r2SCAN gives CuPuF6 (space group P-1) a m* of holes at 10° from the normal to (100) of 1.7 m_0, a hole effective mass m_h* at 7° from [010] of 8.2 m_0 and a hole effective mass at 9 degrees from the crystallographic c direction of 9.5 m_0. r2SCAN gives InGaF4 (space group C2/m) a m*_h,b of 1.6 m_0 and an a-axis hole effective mass of 1.9 m_0. r2SCAN predicts that CaGa4S7 (space group Pmn21, orthorhombic) has an effective mass of holes in the c direction of 0.69 m_0, an a-axis hole effective mass of 8.1 m_0 and a m*_h,b of 25 m_0. r2SCAN+rVV10 gives C16H14INO (space group P21, monoclinic) a hole effective mass at 11° from the a axis of 6.9 m_0 and a m* of holes at 11° from the normal to (001) of 28 m_0. r2SCAN predicts that K2PbCdO4 (space group P2/m) has a m*_h,b of 1.0 m_0, a m_h* at 16° from [101] of 3.4 m_0 and a m_h* at 10° from [10−1] of 8.8 m_0. r2SCAN+U predicts that Rb3WI2F6 (space group C2/m, monoclinic) has a m*_h,b of 1.5 m_0 and an effective mass of holes in the c direction of 4.8 m_0. r2SCAN+rVV10 gives Cs2ZrAs2 (space group Ibam, orthorhombic) an effective mass of holes in the c direction of 0.19 m_0, a m*_h,b of 0.80 m_0 and an a-axis hole effective mass of 2.6 m_0. r2SCAN+rVV10 gives BaCeP2 (space group R-3m, rhombohedral) an ab-plane hole mass of 1.1 m_0 and an effective mass of holes in the c direction of 1.2 m_0. r2SCAN gives Tl2F3 (space group C2/m, monoclinic) a hole effective mass perpendicular to the ab plane of 1.9 m_0, a m*_h,b of 3.1 m_0 and an a-axis hole effective mass of 14 m_0. r2SCAN+rVV10 predicts that RbNbS6 (space group Cc, monoclinic) has a hole effective mass at 15° from the a axis of 3.2 m_0, a m* of holes at 15° from the normal to (001) of 4.4 m_0 and a m*_h,b of 36 m_0. r2SCAN+rVV10 predicts that MoTe2 (space group Cmce, orthorhombic) has an a-axis hole effective mass of 1.3 m_0, a m*_h,b of 1.4 m_0 and an effective mass of holes in the c direction of 1.8 m_0. r2SCAN+rVV10 predicts that Si5H8Cl4 (space group I-4, tetragonal) has an ab-plane hole mass of 1.1 m_0 and an effective mass of holes in the c direction of 2.8 m_0.